Calculations on rhombohedral tetraindium tritelluride (In4Te3) (No. 166) with r2SCAN yield a N(E) within ~0.2 eV of EF of 0.448 states/eV per atom. With PBEsol, we obtain for the (11-20) surface plane of hexagonal Al7Ni (No. 187) (5.7 Å film) (remark: doubtful) a N(E) within ~0.2 eV of EF of 0.454 states/eV per atom. Calculations on a 2D slab of monoclinic MoTaS4 (No. 8) (2 layers) with revPBE yield a N(E) within ~0.2 eV of EF of 0.443 states/eV per atom. Calculations on the (11-20) surface plane of trigonal CuSi2P3 (No. 156) (7.5 Å film) with PBE+D4 yield a N(E) within ~0.2 eV of EF of 0.485 states/eV per atom. Calculations on a (111)-cut slab of gold (Au) (about 12 Å thick) with PBE yield a N(E) within ~0.2 eV of EF of 0.309 states/eV per atom. With r2SCAN, we obtain for the (110) surface plane of monoclinic Sn4Ni3 (No. 12) (11.4 Å film) a N(E) within ~0.2 eV of EF of 0.581 states/eV per atom. Calculations on the (001) surface plane of tetragonal NbTa2C3 (No. 139) (20.0 Å film) with PBEsol yield a N(E) within ~0.2 eV of EF of 0.296 states/eV per atom. Calculations on a (0001) film of Ag2In3 (about 12 Å thick) with PBEsol (remark: doubtful) yield a N(E) within ~0.2 eV of EF of 0.511 states/eV per atom. With PBE+D3(BJ), we obtain for a 2D slab of alpha-titanous chloride (1 layer) a N(E) within ~0.2 eV of EF of 0.683 states/eV per atom, a spin polarization near EF of 99.99 % and a largest local spin magnetic moment μ_spin of 0.740 μ_B. With LDA, we obtain for a (0001)-cut slab of nickel (Ni) (about 8 Å thick, with Cu for the outermost Ni) a N(E) within ~0.2 eV of EF of 1.190 states/eV per atom, a spin polarization near EF of -56.16 % and a largest local spin magnetic moment μ_spin of 0.366 μ_B. Calculations on tetragonal NiPdGe (No. 129) with PBE yield a N(E) within ~0.2 eV of EF of 0.164 states/eV per atom. With PBEsol+U, we obtain for rhombohedral Ti2CO (No. 166) a N(E) within ~0.2 eV of EF of 0.396 states/eV per atom.